Calculated properties

amorphous In-Zn oxide (In:Zn = 5:1), O atom (bonded to 3 In; 3.09 Å from the defect) at interstitial H (charge -1; as H on metal; nearest metals Zn at 1.7 Å, In at 2.2 Å, In at 2.4 Å, Zn at 3.1 Å and In at 3.1 Å)
functional: r2SCAN
remark: such values missed their lab check; a learned potential made the glass; usually not the lowest form at this charge; includes a lasting rearrangement of the glass
quadrupole coupling C_Q of ¹⁷O: 4.59 MHz
field-gradient asymmetry η: 0.65

amorphous ternary oxide containing indium and gallium in a mole ratio of 3 to 1, O atom (bonded to 3 In; to 4 In without the defect; 2.37 Å from the defect) (the lower in coupling of 2 such) at interstitial H (charge -1; as a hydroxyl; nearest metals In at 2.4 Å, In at 2.6 Å, In at 2.8 Å, In at 2.8 Å and In at 3.5 Å)
functional: HSE06 on r2SCAN geometries
remark: such values missed their lab check; a learned potential made the glass; it may ionize in a larger cell; metals trap two of the electrons, and in HSE06 such forms are almost never as stable as charge +1; includes a lasting rearrangement of the glass
quadrupole coupling C_Q of ¹⁷O: 4.36 MHz

amorphous ternary oxide containing gallium and zinc in a mole ratio of 5 to 1, O atom (bonded to 3 Ga at 1.84 to 1.88 Å), undefected host, quenched structure no. 7
functional: r2SCAN with semicore states
remark: such values missed their lab check; a learned potential made the glass
quadrupole coupling C_Q of ¹⁷O: 5.47 MHz

amorphous ternary oxide containing indium and zinc in a mole ratio of 1 to 2, O atom (bonded to 2 In and 2 Zn; 3.55 Å from the defect) at an O vacancy (charge +2; the missing O was bonded to 2 In and 2 Zn; nearest metals In at 2.4 Å, In at 2.4 Å, Zn at 2.5 Å, Zn at 2.5 Å and Zn at 2.8 Å)
functional: LAK on r2SCAN geometries
remark: such values missed their lab check; a learned potential made the glass; includes a lasting rearrangement of the glass
quadrupole coupling C_Q of ¹⁷O: -2.22 MHz

amorphous ternary oxide containing indium and gallium in a mole ratio of 1 to 5, O atom (bonded to 1 In and 2 Ga; 2.61 Å from the defect) at an O vacancy holding one H (charge +1; as H on metal; the missing O was bonded to 1 In and 2 Ga; nearest metals Ga at 1.7 Å, Ga at 1.8 Å, In at 2.6 Å, Ga at 3.3 Å and In at 3.7 Å)
functional: LAK on r2SCAN geometries
remark: such values missed their lab check; a learned potential made the glass
quadrupole coupling C_Q of ¹⁷O: 5.75 MHz

amorphous ternary oxide containing indium and gallium in a mole ratio of 1 to 2, O atom (bonded to 2 In and 1 Ga; 3.76 Å from the defect) at interstitial H (charge +1; as a hydroxyl; nearest metals Ga at 2.4 Å, In at 2.6 Å, Ga at 3.1 Å, Ga at 3.2 Å and In at 3.2 Å)
functional: HSE06 on r2SCAN geometries
remark: such values missed their lab check; a learned potential made the glass; includes a lasting rearrangement of the glass
quadrupole coupling C_Q of ¹⁷O: 6.30 MHz

amorphous In-Zn oxide (In:Zn = 1:1), O atom (bonded to 3 In and 1 Zn; 3.18 Å from the defect) at interstitial H (charge +1; as a hydroxyl; nearest metals Zn at 2.5 Å, Zn at 2.6 Å, Zn at 2.6 Å, In at 2.6 Å and In at 2.8 Å)
functional: HSE06 on r2SCAN geometries
remark: such values missed their lab check; a learned potential made the glass
quadrupole coupling C_Q of ¹⁷O: -3.22 MHz

amorphous In-Ga-Zn oxide (In:Ga:Zn = 5:1:6), O atom (bonded to 3 In and 1 Zn at 2.01 to 2.22 Å), defect-free, quenched sample 7
functional: r2SCAN with semicore states
remark: such values missed their lab check; a learned potential made the glass
quadrupole coupling C_Q of ¹⁷O: 1.62 MHz